Simulation summary

Sn2PtSe6 in P-31m, No. 162, atomically thin sheet, 2-layer slab
functional: HSEsol
electron affinity: 4.6 eV

MgZnO2(100) surface in Pmma, No. 51, 6.4 Å thick film
functional: GGA-PBEsol
electron affinity: 3.0 eV

copper indium sulfide(11-20) surface in R3m, No. 160, 7.8 Å thick film
functional: GGA-PBEsol
electron affinity: 4.5 eV
experiment: CuInS2 (chalcopyrite, I-42d): electron affinity = 4.04 eV

vacancy-ordered double perovskite cesium hafnium bromide(111) surface, 18.7 Å thick film
functional: HSE12s
electron affinity: 2.5 eV

HgZn2S3, (11-20) film, about 8 Å thick (on the ordered crystal's own axes), with Te for the outermost S
functional: HSEsol
electron affinity: 3.6 eV

KCrO2 in P63/mmc, (11-20) surface, 7.6 Å film
functional: r²SCAN+rVV10
remark: not the ground state
electron affinity: 1.0 eV

CsInBr3(010) surface in P-1, No. 2, 22.5 Å thick film
functional: GGA-PBEsol
electron affinity: 3.1 eV

Re2STe3 in P-1, No. 2, atomically thin sheet, 1 ML
functional: HSE06+D3
electron affinity: 3.8 eV

InGa3Al2P6(100) surface in C2, No. 5, 5.9 Å thick film
functional: BEEF-vdW
electron affinity: 5.1 eV

SrSnF6(001) surface in Fm-3m, No. 225, 13.1 Å thick film
functional: r²SCAN+D3(BJ)
electron affinity: 3.2 eV

titanium dibromide, atomically thin sheet
functional: r²SCAN
electron affinity: 4.1 eV

CsAsH in C2/m, (010) surface, 8.5 Å film
functional: HSEsol
electron affinity: 2.3 eV